Computed values

monoclinic AgCd<sub>2</sub>GaSe<sub>2</sub>S<sub>2</sub> (Cm, #8)
functional: r2SCAN+rVV10
rms displacement at 298 K (Ga, a): 0.110 Å
rms displacement at 298 K (Ga, b): 0.124 Å
rms displacement at 298 K (Ga, c): 0.123 Å
rms displacement at 298 K (Se, a): 0.138 Å
rms displacement at 298 K (Se, b): 0.142 Å
rms displacement at 298 K (Se, c): 0.149 Å

Cd4BeS5 (I-4)
functional: r2SCAN
rms displacement at 298 K (Cd, c): 0.122 Å
rms displacement at 298 K (Cd, perpendicular to c): 0.123 Å
rms displacement at 298 K (Be, c): 0.106 Å
rms displacement at 298 K (Be, perpendicular to c): 0.107 Å
rms displacement at 298 K (S, c): 0.104 Å
rms displacement at 298 K (S, perpendicular to c): 0.105 Å

AsP5 (Cm)
functional: r2SCAN+rVV10
rms displacement at 298 K (As, a): 0.110 Å
rms displacement at 298 K (As, b): 0.087 Å
rms displacement at 298 K (As, c): 0.103 Å
rms displacement at 298 K (P, a): 0.114 Å
rms displacement at 298 K (P, b): 0.088 Å
rms displacement at 298 K (P, c): 0.114 Å

CuInTe2 (Pmn21)
functional: r2SCAN+rVV10
rms displacement at 298 K (Te, a): 0.119 Å
rms displacement at 298 K (Te, b): 0.115 Å
rms displacement at 298 K (Te, c): 0.120 Å

triclinic Mn<sub>2</sub>WSe<sub>4</sub> (P1, #1)
functional: r2SCAN
rms displacement at 298 K (Se, a): 0.098 Å
rms displacement at 298 K (Se, b): 0.098 Å
rms displacement at 298 K (Se, c): 0.097 Å

triclinic AgNi<sub>2</sub>TeO<sub>6</sub> (P1, #1)
functional: r2SCAN+U
rms displacement at 298 K (Te, a): 0.056 Å
rms displacement at 298 K (Te, b): 0.057 Å
rms displacement at 298 K (Te, c): 0.058 Å
rms displacement at 298 K (O, a): 0.077 Å
rms displacement at 298 K (O, b): 0.077 Å
rms displacement at 298 K (O, c): 0.080 Å

MnInGaO4 (Imma)
functional: r2SCAN+U
rms displacement at 298 K (Mn, a): 0.079 Å
rms displacement at 298 K (Mn, b): 0.080 Å
rms displacement at 298 K (Mn, c): 0.076 Å
rms displacement at 298 K (In, a): 0.071 Å
rms displacement at 298 K (In, b): 0.058 Å
rms displacement at 298 K (In, c): 0.066 Å

trigonal CaMnTeO<sub>6</sub> (P312, #149)
functional: r2SCAN+U
rms displacement at 298 K (O, c): 0.085 Å
rms displacement at 298 K (O, perpendicular to c): 0.078 Å